Calculated properties

Q: What does PBEsol give for ordered GaAs0.25P0.75 [P-43m]?
A: The heat of formation is -0.38 eV/atom.

Task: estimate the PBE result for Zn2MgO3 [Cm].
Answer: heat of formation -1.84 eV/atom

Task: estimate the SevenNet-l3i5 (machine-learned potential) result for Mo3TiN4 [P2/m].
Answer: heat of formation -0.71 eV/atom

Q: What does SCAN give for VPd3 [Pm-3m] (remark: not the ground state)?
A: The heat of formation is -0.30 eV/atom.

Task: estimate the PBE result for ZrCrCN [R3m] (remark: not the ground state).
Answer: heat of formation -0.71 eV/atom

Task: estimate the r2SCAN result for IrCo2NiPt4 [P4/mmm] (remark: doubtful: it includes the strain energy of another functional's geometry).
Answer: heat of formation 0.04 eV/atom

Task: estimate the r2SCAN result for ordered SnSe1.5S0.5 [R-3m].
Answer: heat of formation -0.43 eV/atom

Q: What does RPBE give for FeCoSc2O6 [R3] (remark: doubtful: it includes the strain energy of another functional's geometry)?
A: The heat of formation is -2.15 eV/atom.

Q: What does r2SCAN+rVV10 give for ZrTaWSi6 [P2] (remark: doubtful: it includes the strain energy of another functional's geometry)?
A: The heat of formation is -0.41 eV/atom.

Task: estimate the PBE result for SnMn2W [Fm-3m].
Answer: heat of formation 0.15 eV/atom

Q: What does LDA give for Co3Ru3MoTa [Pm] (remark: doubtful: it includes the strain energy of another functional's geometry)?
A: The heat of formation is -0.13 eV/atom.

Q: What does PET-MAD-S 1.6+D3(BJ) (machine-learned potential) give for ScCsRb2F6 [I4/m]?
A: The heat of formation is -3.58 eV/atom.

Q: What does PBEsol give for InBP2 [P-3m1]?
A: The heat of formation is 0.27 eV/atom.

Q: What does LDA give for B5P3N2 [R3m]?
A: The heat of formation is -0.44 eV/atom.

Task: estimate the PBEsol result for NbHfPb2O6 [P4/mmm].
Answer: heat of formation -2.30 eV/atom

Task: estimate the PBE+D3(BJ) result for Sn3Cd3Mg2O8 [P4mm].
Answer: heat of formation -1.31 eV/atom

Q: What does PET-OMat-S (machine-learned potential) give for InAlP2 [P3m1]?
A: The heat of formation is -0.40 eV/atom.

Q: What does PBE give for zinc-blende MgS?
A: The heat of formation is -1.44 eV/atom.
Experimentally, MgS (Fm-3m) has a formation enthalpy of -346 kJ/mol (298.15 K).

Q: What does r2SCAN give for InCuAg2Au [R3m]?
A: The heat of formation is 0.07 eV/atom.

Task: estimate the LAK result for P2Se5 [Fdd2] (remark: doubtful: it includes the strain energy of another functional's geometry).
Answer: heat of formation 0.10 eV/atom

Q: What does PBEsol give for CsNbO3 [R3m] (remark: doubtful: it includes the strain energy of another functional's geometry)?
A: The heat of formation is -2.42 eV/atom.

Task: estimate the PBEsol result for Nb3Zr5 [Pm] (remark: doubtful: it includes the strain energy of another functional's geometry).
Answer: heat of formation 0.17 eV/atom

Q: What does PBE+D3(BJ) give for LiIn [R-3m] (remark: doubtful: it includes the strain energy of another functional's geometry)?
A: The heat of formation is -0.20 eV/atom.

Q: What does PBEsol give for Al3Ga3N2As4 [P3m1]?
A: The heat of formation is -0.27 eV/atom.